Calculated properties

An O atom (bonded to 1 In and 2 Ga at 1.86 to 2.12 Å) in InGaZnO₄ (amorphous, low density, 5.24 g/cm³) (melt-quench model no. 8, without defects) was studied in r²SCAN with semicore states (remark: such values missed their lab check; a learned potential made the glass), where its ¹⁷O NMR quadrupolar coupling parameter C_Q equals 5.30 MHz.